DFT results

purple plague (Al₂Au) (Fm-3m) / PET-OMAD-S (machine-learned potential) / lowest optical phonon frequency at Γ (imaginary shown as negative): 221.3 1/cm